Simulation summary

compound; symmetry; system; functional; result
MoZn2; P63/mmc; -; DFT (PBEsol); bulk modulus 185 GPa
InSi2P; Pmm2; -; r2SCAN, of the electrons alone, at long wavelengths; "birefringence 0.136; refractive index 3.329"
rhombohedral Hf3CN (01-15) surface; R3m, No. 160; -; DFT (PBEsol); surface energy 1.91 J/m2
OsBe2; I4/mmm; -; r2SCAN meta-GGA; "density 11.34 g/cm³; cohesive energy 5.34 eV/atom; states at Fermi level 0.522 per eV per atom"
rhombohedral V2ZrAlO6; R3, No. 146; -; r2SCAN meta-GGA; volume 10.4 Å³/atom
TiW3; R-3m; (01-18) surface; r2SCAN meta-GGA; surface energy 3.04 J/m2
orthorhombic NpLa2O4S; Amm2, No. 38; -; r2SCAN+U; energy of formation -3.50 eV/atom
orthorhombic In4TlS5Br; Pmn21, No. 31; -; r2SCAN+rVV10; "shear modulus 21 GPa; Young's modulus 54 GPa"
orthorhombic AgPt9CsGeAs2; Amm2, No. 38; -; phonons alone in r2SCAN, at 300 K; mean free path of electrons at 300 K in r2SCAN 7.4 nm
tetragonal ZnFeBa4N2; P4/mmm, No. 123; -; r2SCAN meta-GGA; volume 27.6 Å³/atom
orthorhombic AlBeSiO3N; Pca21, No. 29; -; r2SCAN meta-GGA; bulk modulus 104 GPa
NaPd3Hg4Tl; P6/mmm; -; r2SCAN meta-GGA; bulk modulus 67 GPa